{"compound": "CuOsZr2", "space_group": "P4/mmm", "system": "-1.6% uniaxial strain along [110]", "method": "PBE", "energy difference ΔE with respect to the unstrained lattice [meV/atom]": 2.271, "axial stress under uniaxial loading (tensile positive) [GPa]": -2.563}
{"compound": "AuCrO2", "space_group": "R-3m", "system": "at 10 GPa", "method": "SevenNet-l3i5 (machine-learned potential)", "bulk modulus K [GPa]": 184}
{"compound": "hexagonal close-packed Li", "method": "WC", "density of states within about 0.2 eV of the Fermi energy [states/eV per atom]": 0.492, "⟨v_F⟩ [10⁵ m/s]": 7.914}
{"compound": "MnRuMg2O6", "space_group": "P21/c", "method": "r2SCAN", "largest local spin magnetic moment μ_spin [Bohr magnetons]": 3.560}
{"compound": "Al3B5As8", "space_group": "Cm", "system": "+1% biaxial strain in the (010) plane", "method": "vdW-DF", "theoretical VBM–CBM gap [eV]": 0.00}
{"compound": "Sb4S3Se3", "system": "freestanding sheet", "method": "LDA", "theoretical minimum direct band gap [eV]": 1.144}
{"compound": "PtS2", "space_group": "P-3m1", "system": "-1.6% biaxial strain in the (0001) plane", "method": "PET-MAD-S 1.6+D3(BJ) (machine-learned potential)", "remark": "doubtful: it relaxed to a cell whose proportions differ from the given one's by over 8%", "energy difference ΔE with respect to the unstrained lattice [meV/atom]": 5.449, "average in-plane stress (tensile positive) [GPa]": -2.935}
{"compound": "TiCuRbN2", "space_group": "P-4m2", "method": "PBE", "electron band mass [m_e]": 0.42}
{"compound": "Mo4S3Se5", "space_group": "Pm", "method": "GFN1-xTB (tight binding)", "remark": "doubtful: it relaxed to a cell whose proportions differ from the given one's by over 8%", "theoretical VBM–CBM gap [eV]": 0.98}
{"compound": "Zn3Pb2MgSe6", "space_group": "P31m", "method": "PBE", "electron band mass [m_e]": 0.39}
{"compound": "AlIn3N4", "space_group": "Cm", "method": "PBE0@PBE", "theoretical minimum direct band gap [eV]": 1.974}
{"compound": "CuTa3", "space_group": "Pm-3m", "method": "PBEsol", "density of states within about 0.2 eV of the Fermi energy [states/eV per atom]": 1.117, "⟨v_F⟩ [10⁵ m/s]": 3.796}
{"compound": "AlB3N4", "space_group": "Imm2", "system": "at 2 GPa", "method": "PBE+D3(BJ)", "electron band mass [m_e]": 0.55}
{"compound": "PtS", "space_group": "P42/mmc", "system": "+3% biaxial strain in the (100) plane", "method": "PBEsol", "energy difference ΔE with respect to the unstrained lattice [meV/atom]": 29.28, "average in-plane stress (tensile positive) [GPa]": 8.167}
{"compound": "Zr4Al2CN", "space_group": "P312", "method": "PBEsol", "ρ [g/cm³]": 5.586, "average nearest-neighbor distance [Å]": 2.441, "cell length a [Å]": 5.644, "length of lattice vector c [Å]": 14.38}
{"compound": "SnSi5C6", "space_group": "P3m1", "system": "at 15 GPa", "method": "PBEsol", "volume change [%]": -6.338}
{"compound": "ZrSeTe", "space_group": "P-6m2", "system": "+2% uniaxial strain along [11-20]", "method": "LDA", "energy difference ΔE with respect to the unstrained lattice [meV/atom]": 1.325, "axial stress under uniaxial loading (tensile positive) [GPa]": 1.086}
{"compound": "FePtNi6", "space_group": "Pmm2", "system": "-1.5% biaxial strain in the (001) plane", "method": "PBE", "total magnetic moment per atom [Bohr magnetons per atom]": 0.87}
{"compound": "Mn4LiO8", "space_group": "R-3m", "method": "PBEsol", "cell length a [Å]": 5.637, "ρ [g/cm³]": 4.278}
{"compound": "VNbTaN3", "space_group": "Pm", "system": "+2.4% biaxial strain in the (100) plane", "method": "r2SCAN", "cell length a [Å]": 4.929, "b-axis length [Å]": 2.963, "length of lattice vector c [Å]": 8.636, "ρ [g/cm³]": 9.658, "average nearest-neighbor distance [Å]": 2.173, "shortest Nb nearest-neighbour distance [Å]": 2.164}
{"compound": "Zn2HfGeO6", "space_group": "R3", "method": "PBEsol", "theoretical minimum direct band gap [eV]": 3.002}
{"compound": "Cs2GeI6", "space_group": "Fm-3m", "system": "on the lattice of Cs2SnI6", "method": "PBE", "remark": "doubtful", "elastic stiffness constant C11 [GPa]": 5.38, "elastic stiffness constant C12 [GPa]": 6.73, "elastic stiffness constant C44 [GPa]": 3.00}
{"compound": "MoWNb2O8", "space_group": "Pmmm", "method": "MACE-MPA-0 (machine-learned potential)", "remark": "doubtful: it relaxed to a cell whose proportions differ from the given one's by over 8%", "V/N [Å³/atom]": 12.5}
{"compound": "Sn2Si3C2Ge3", "space_group": "R3m", "method": "SevenNet-l3i5 (machine-learned potential)", "remark": "doubtful: it relaxed to a cell whose proportions differ from the given one's by over 8%", "bulk modulus K [GPa]": 65}
{"compound": "GeSb2Te4", "space_group": "R-3m", "system": "+0.5% biaxial strain in the (0001) plane", "method": "WC", "theoretical VBM–CBM gap [eV]": 0.00}
{"compound": "MnCuTlN2", "space_group": "P-4m2", "method": "PBEsol", "ρ [g/cm³]": 7.515, "average nearest-neighbor distance [Å]": 2.134, "cell length a [Å]": 3.508, "length of lattice vector c [Å]": 6.301, "average distance from the Mn site to its 4 nearest neighbors [Å]": 1.941}
{"compound": "CoRuSi2", "space_group": "P4mm", "system": "at 6 GPa", "method": "PBEsol", "V/N [Å³/atom]": 11.7}
{"compound": "Al3Cd5", "space_group": "Amm2", "system": "-1.5% biaxial strain in the (001) plane", "method": "optB86b-vdW", "theoretical VBM–CBM gap [eV]": 0.00}
{"compound": "Ni2H", "space_group": "R-3m", "system": "-1% uniaxial strain along [0001]", "method": "LDA", "density of states within about 0.2 eV of the Fermi energy [states/eV per atom]": 1.174, "⟨v_F⟩ [10⁵ m/s]": 2.128, "spin polarisation in the vicinity of the Fermi level [%]": -42.94, "largest local spin magnetic moment μ_spin [Bohr magnetons]": 0.184}
{"compound": "InScN2", "space_group": "C2/m", "system": "+0.8% biaxial strain in the (001) plane", "method": "PBEsol", "energy difference ΔE with respect to the unstrained lattice [meV/atom]": 1.776, "average in-plane stress (tensile positive) [GPa]": 3.174}
{"compound": "TiCuKN2", "space_group": "P-4m2", "method": "GW (G₀W₀@LDA)", "theoretical minimum direct band gap [eV]": 2.122}
{"compound": "Sn2InAu2Ag3", "space_group": "Pm", "system": "-1.6% uniaxial strain along [001]", "method": "r2SCAN", "V/N [Å³/atom]": 20.7}